DFT results

| compound | symmetry | system | functional | electronic DOS in a window of about ±0.4 eV centered on the Fermi energy [states/eV per atom] | net spin magnetic moment per cell [μB] | max. atomic spin moment ms [μB] | largest absolute orbital contribution to an atom's magnetic moment [μB] |
|---|---|---|---|---|---|---|---|
| Y₃Pt₂Au₃ | P31m | gadolinium substitutional on yttrium, 1-in-9 replacement | PBEsol+SOC | 0.583 | 7.072 | 6.747 | 0.051 |